DFT results

Task: estimate the r²SCAN+rVV10 result for Sr$_2$Pt$_2$Bi$_3$ (C2/m).
Answer: mean Bader charge (Sr) 1.37 e, mean Bader charge (Pt) -1.24 e and mean Bader charge (Bi) -0.09 e